First-principles data

Within MACE-MPA-0+D3(BJ) (machine-learned potential), β-Ge3N4 (P63/m) (+3.6% uniaxial strain along [1-100]) is found to have an energy relative to the unstrained cell of 8.564 meV/atom and a uniaxial stress, positive in tension of 6.522 GPa.
Within LDA (VWN), Ti2CN (P4/mmm) (+3% biaxial strain in the (001) plane) is found to have a density of states at the Fermi level of 0.339 states/eV per atom and a mean Fermi velocity of 5.725 10⁵ m/s.